Computed values

Boltzmann equation in r2SCAN run on tetragonal AgGaSnS4 (I-4) finished: off-diagonal fraction κ_OD/κ_L at 300 K (BTE, r2SCAN) = 2.63 %, ratio of κ_L in the most conductive direction to that in the least conductive at 300 K (Boltzmann transport, r²SCAN) = 1.06, smallest principal value of the lattice thermal conductivity tensor at 300 K from the Boltzmann transport equation with r²SCAN = 2.49 W/(m·K), mean relative spectral width of the phonon modes at 300 K from Boltzmann transport theory at the r²SCAN level = 1.65 %, average lattice thermal conductivity at 300 K from the Boltzmann transport equation with r2SCAN = 2.53 W/(m·K), mean phonon thermal conductivity κ_ph at 300 K and 20 nm grain size calculated with the r2SCAN functional = 0.92 W/(m·K)
r2SCAN+U with independent particles and r2SCAN+U's gap, where absorption reaches 1 per μm run on orthorhombic KGdCuO3 (Immm) (remark: by direct transitions alone, 0.58 eV above the indirect gap) finished: optical absorption edge taken at α = 1 μm⁻¹ = 2.09 eV